DFT results

- L1₁-ordered PtCu, Sn(Pt) defect, 6.25% Sn doping: r2SCAN meta-GGA density of states N(E) averaged over approximately EF ± 0.4 eV 0.468 states/eV per atom
- CdZn2O3 in Cc, neutral H(i) defect, supercell size: 36 atoms: r2SCAN meta-GGA largest displacement magnitude among host-lattice atoms 0.520 Å
- (001) CsVSe2 surface in C2/c, 10.6 Å thick: DFT (PBEsol) E_vac − E_VBM 3.90 eV
- (11-20) LiSrZnF6 surface in P312, 7.7 Å thick: DFT (PBEsol) work function 8.62 eV
- Hf2Si in I4/mcm, Ta substituting for Hf, 1 in 16: DFT (PBEsol) substitution energy 0.25 eV
- Ti2PtAl3 in Cmmm: EAM (force field) (remark: doubtful: it relaxed to a cell whose proportions differ from the given one's by over 8%) lowest q = 0 optical phonon frequency ν_opt (minus sign if imaginary) 81.85 cm^-1
- LaYCu2Si2, (11-20) film, ca. 8 Å thick, in the ordered crystal's own setting, outermost Cu sites occupied by Au: HSE06 hybrid DFT work function 3.60 eV
- (100) InGa3Al2P6 surface in C2, 17.6 Å thick: HSE06 hybrid DFT EA 4.13 eV
- Zr3Pd2Zn7 in C2/m, neutral Zr vacancy (15-fold site), 36-atom cell, from the pure elements: r2SCAN meta-GGA ΔEf 1.38 eV
- (010) Pd2Bi surface in Cmc2_1, 18.2 Å thick: HSE03 density of states N(E) averaged over approximately EF ± 0.2 eV 0.344 states/eV per atom
- PtHg, (110) film, about 8 Å thick, with silver in place of the outermost mercury: r2SCAN meta-GGA work function 4.92 eV
- Zr5VRu4 in P4/mmm: HISS (remark: not the ground state; doubtful) calculated energy band gap 0.00 eV
- WCo2Ni in I4/mmm: DFT (PBEsol) bulk modulus B0 296 GPa
- BaSrTe2 in P4/mmm, neutral Sr(Ba) defect, supercell size: 32 atoms: HSE06 hybrid DFT calculated maximum gap around the Fermi energy 2.423 eV, calculated E_LUMO − E_HOMO 2.423 eV
- Al, (001) film, about 12 Å thick: DFT-LDA work function 4.40 eV
- Cd3SnTe4 in I-42m, neutral Vac(Sn) defect, supercell size: 32 atoms: vdW-DF2 highest spin magnetic moment among all atomic sites 0.000 μB
- Ti2VO6 in P4_2/mnm: r2SCAN0 (remark: doubtful) calculated maximum gap around the Fermi energy 3.482 eV
- La2Pt4GeSi3 in P-4m2, neutral La(Pt) defect (site 1 of 3), 30-atom cell, chemical potentials of the pure elements: r2SCAN+SOC ΔEf 2.59 eV
- WS2O in Cmme: r2SCAN meta-GGA bulk modulus B0 35 GPa
- Sc2CF2 in R-3m, sheet, 3-layer: HSE06+D3 mean nearest-neighbour distance 2.211 Å, vertical height h between the lowest and highest atoms 19.27 Å, mean layer spacing 7.242 Å
- Mg2Zn2S3Se in Amm2: WC mean atomic volume 21.7 Å^3/atom
- NbMo in Pm-3m, Hf(Nb) defect, 12.5% Hf doping: WC density of states N(E) averaged over approximately EF ± 0.4 eV 0.819 states/eV per atom
- Au6CuAl2 in Fmmm, Pb substituting for Al, 1 in 6: HSE06 hybrid DFT density of states N(E) averaged over approximately EF ± 0.4 eV 0.259 states/eV per atom
- ZrTiSe2Te2, neutral Ti(Te) defect in a sheet, 36-atom cell, chemical potentials of the pure elements: r2SCAN+D3(BJ)-ATM+SOC (remark: doubtful: it includes the strain energy of another functional's geometry) ΔEf 2.46 eV